crystal & space group & method & mass density [g cm⁻³] & average nearest-neighbor distance ⟨d$_{NN}$⟩ [Å] & lattice parameter a [Å] & cell length c [Å] & mean bond length between the Cd site and its 4 nearest neighbours [Å] & measured \\
\hline
CdSe & R3m & DFT (r2SCAN) & 5.505 & 2.656 & 4.340 & 53.09 & 2.657 & CdSe (hexagonal, P63mc): density = 5.68 g/cm³ (single crystal, 293 K) \\